cubic TmTl(110)/orthorhombic NiB(111) junction
functional: r2SCAN+rVV10
work of separation: 2.95 J/m²
shortest distance across: 2.43 Å
contact potential: -1.50 eV

cubic Cu(111)/orthorhombic PtSi(101) junction, fit 2
functional: r2SCAN+rVV10
work of separation: 3.09 J/m²
shortest distance across: 2.37 Å
contact potential: -0.150 eV

Y₃Si₅ contact on GaSb(100)
functional: r2SCAN with HSE06 band edges
remark: this method failed a lab check: a barrier's change between two contacts on one III–V crystal; this method failed a lab check: a barrier's change between two nitrides or other such compounds on Si or Ge
electron barrier: 0.280 eV
hole barrier: 0.257 eV

F-43m AlSb(110) on I-42d AgAlSe2(101)
functional: r2SCAN+rVV10 with HSE06 band edges
valence offset (film less substrate): 0.829 eV
conduction offset (film less substrate): 0.0710 eV

vertical WTeS/PtTe₂ heterostructure of monolayers
functional: r2SCAN+rVV10 with HSE06 band edges
electron barrier from the lower sheet into the upper: -0.351 eV

I41/a SrMoO4(001) on C2/m As2Te3(001)
functional: r2SCAN+rVV10 with HSE06 band edges
valence offset (film less substrate): -3.29 eV
conduction offset (film less substrate): 1.23 eV

cubic GaAs(111)A/rhombohedral Al₂O₃(0001) junction, fit 2
functional: r2SCAN+rVV10
work of separation: 0.974 J/m²
shortest distance across: 2.17 Å
interface dipole: 1.35 eV

cubic V₃Si(111)/cubic Au(111) junction, fit 4
functional: r2SCAN+rVV10
work of separation: 3.39 J/m²
shortest distance across: 2.54 Å
contact potential: -1.34 eV